When an adlayer of CH3O on Mo(321) (1.11 nm² cell) is calculated with r2SCAN+rVV10//rev-vdW-DF2, the average formation energy per adsorbate at a coverage of 0.9 nm⁻², relative to gas-phase CH4, H2O and H2 is -0.89 eV, the average formation energy per adsorbate at a coverage of 3.6 nm⁻², relative to gas-phase CH4, H2O and H2 is -0.89 eV, the average formation energy per adsorbate at a coverage of 5.4 nm⁻², relative to gas-phase CH4, H2O and H2 is -0.85 eV, the average formation energy per adsorbate at a coverage of 8.1 nm⁻², relative to gas-phase CH4, H2O and H2 is -0.63 eV, the average formation energy per adsorbate at a coverage of 9.0 nm⁻², relative to gas-phase CH4, H2O and H2 is -0.53 eV and the average formation energy per adsorbate at a coverage of 10.8 nm⁻², relative to gas-phase CH4, H2O and H2 is -0.26 eV.
When NH2 adsorbed on Ru(0001) (1.02 nm² cell) is calculated with rev-vdW-DF2 (remark: lies above a mixture of thinner and denser layers in rev-vdW-DF2), the mean formation energy per adsorbate at 5.9 per nm², against NH3(g) and H2(g) is -0.64 eV.